Calculated properties

1. RuCl2(CO)3* + SiH3* → RuCl(CO)3* + SiH3Cl* on Ru/Si-terminated RuSi(110) (CsCl-type): RPBE//rev-vdW-DF2 (remark: a lower path, on which other bonds change too, may exist; a much lower path may exist) E_act vs. separately adsorbed reactants 1.50 eV
2. the reaction CH3NC(CH2)NCH2* + O* → CH3NC(CH2)NCH* + OH* on Ru(10-11): rev-vdW-DF2 (remark: this method missed its lab check) E_act vs. separately adsorbed reactants 1.38 eV
3. surface reaction CH2CH2CCCHCHC* + O* ⟶ CHCH2CCCHCHC* + OH* on the Ir(211) slab: optB88-vdW//rev-vdW-DF2 (remark: the same calculation in rev-vdW-DF2 missed its lab check) E_act vs. separately adsorbed reactants 1.49 eV
4. reaction TiI4* + SiH3* → TiI3* + SiH3I* on Si/Ti-terminated C54-TiSi2(131) (axes a < b < c): optB88-vdW//rev-vdW-DF2 (remark: the same calculation in rev-vdW-DF2 missed its lab check; the saddle has no imaginary mode on a rigid slab) E_act vs. separately adsorbed reactants 1.19 eV
5. surface reaction CH3C(O)CHCCH2* + O* ⟶ CH3C(O)CHCCH* + OH* on the Mo(321) slab: r2SCAN+rVV10//rev-vdW-DF2 (remark: the same calculation in rev-vdW-DF2 missed its lab check) E_act vs. separately adsorbed reactants 1.21 eV
6. surface reaction CH2CHCH2* + O* ⟶ CH2CHCH* + OH* on the Ni(111) slab: RPBE//rev-vdW-DF2 E_act vs. separately adsorbed reactants 1.26 eV
7. surface reaction CH3CH2OH* + Cl* ⟶ CH3CH2O* + HCl* on the Rh(111) slab: r2SCAN+rVV10//rev-vdW-DF2 (remark: the same calculation in rev-vdW-DF2 missed its lab check; a lower path, on which other bonds change too, may exist; the slab's lower magnetic state isn't used) E_act vs. separately adsorbed reactants 1.92 eV
8. AlH(CH3)2F* + TiF3* -> Al(CH3)2F* + TiHF3* on γ-TiAl(110) with Al termination: r2SCAN+rVV10//rev-vdW-DF2 (remark: the same calculation in rev-vdW-DF2 missed its lab check; the energy of spin polarization is rev-vdW-DF2's; a lower minimum lies just before the saddle; the slab's lower magnetic state isn't used; the top lies below the separated reactants or products) E_act vs. separately adsorbed reactants -0.53 eV